free-standing (112) slab of tetragonal (P42/nmc) ZrO2 with 4 cation layers, hkl relative to a 3.6 Å × 3.6 Å × 5.2 Å cell, unpassivated; one-shot HSE06 on r2SCAN+rVV10 orbitals and geometries (remark: not checked against measurements; the film left that phase as it relaxed, and what it became depends on the search; the k-mesh can miss a band edge); IP (average of both sides) 6.50 eV; electron affinity χ (two-surface average) 1.57 eV; calculated band-gap energy (counting any surface states) 4.93 eV
unsupported (-111) nanosheet comprising 5 cationic layers of m-HfO2 (P21/c), surface excess of 4 O per 44 Å² on each side, as peroxo species; r2SCAN+rVV10 (remark: not checked against measurements; the k-mesh can miss a band edge); IP (average of both sides) 7.45 eV; electron affinity χ (two-surface average) 4.69 eV; calculated band-gap energy (counting any surface states) 2.76 eV
unsupported 8-cation-layer (011) slab cleaved from ferroelectric o-Hf0.5Zr0.5O2 (Pca21), polar axis c, Hf and Zr in alternate planes, with 1 × (O replaced by N on the positive face and H⁺ added on the negative face) per 37 Å² cell; one-shot HSE06 on r2SCAN+rVV10 orbitals and geometries (remark: not checked against measurements; sensitive to the arrangement of H; the k-mesh can miss a band edge); ionization potential (IP) on the positive-polarization side 6.64 eV; VBM depth below the vacuum level of the negative polar face 6.38 eV; EA of the positively polarized surface 1.64 eV; EA of the negatively polarized surface 1.37 eV; calculated band-gap energy (counting any surface states) 5.00 eV
a free-standing (001) film of 6 cation layers cut from brookite (Pbca) TiO2, indexed on a 9.2 × 5.4 × 5.1 Å cell, at -2% biaxial strain, bare; r2SCAN+rVV10 (remark: not checked against measurements; the k-mesh can miss a band edge); IP (average of both sides) 7.24 eV; electron affinity χ (two-surface average) 4.82 eV; calculated band-gap energy (counting any surface states) 2.42 eV